Computed values

In3P2As (space group I-4m2) by PET-OMAD-S (machine-learned potential) => average volume per atom 26.3 A^3/atom
GeSiO4 (space group I-4) by PBEsol => formation energy per atom -2.28 eV per atom